According to r2SCAN, Al3Ta (I4/mmm) (D022 structure, shear on the (110) plane in the [1-11] direction, remaining stresses relaxed to zero) (remark: not checked against measurements; approximate; only a few wavevectors were tested) has a true stress at the onset of the first instability (soft phonon mode) of 15.0 GPa and an engineering shear strain at which the crystal first becomes unstable of 19.4 %.
According to r2SCAN, Ru (Fm-3m) (fully relaxed (111)[11-2] shear deformation) (remark: not checked against measurements; approximate; only a few wavevectors were tested) has a true stress at the onset of the first instability (soft phonon mode) of 14.3 GPa and an engineering shear strain at which the crystal first becomes unstable of 9.6 %.
According to r2SCAN, CoSi2 (Fm-3m) (fluorite lattice, pulled along [211], free to deform laterally and in shear) (remark: not checked against measurements; approximate; only a few wavevectors were tested) has a true stress at the onset of the first instability (soft phonon mode) of 14.2 GPa and an engineering strain at which the crystal first becomes unstable in tension of 8.3 %.
At the r2SCAN level, Ga2O3 (R-3c) (corundum lattice, stretched along [2-1-10] with full lateral and shear relaxation) (remark: not checked against measurements; approximate; only a few wavevectors were tested) shows a σ_true at first loss of stability (elastic instability) of 24.8 GPa and an engineering strain at which the crystal first becomes unstable in tension of 10.7 %.
At the r2SCAN level, HfSi2 (Cmcm) (C49-type, c < a < b, uniaxial tensile stress along [100], other stress components zero) (remark: not checked against measurements; approximate; only a few wavevectors were tested) shows a true stress at the onset of the first instability (soft phonon mode) of 17.1 GPa and an engineering strain at which the crystal first becomes unstable in tension of 10.2 %.
At the r2SCAN level, LiF (Fm-3m) (under [110] uniaxial tensile stress) (remark: not checked against measurements; approximate; only a few wavevectors were tested) shows a true stress at the onset of the first instability (soft phonon mode) of 11.8 GPa and an engineering strain at which the crystal first becomes unstable in tension of 12.6 %.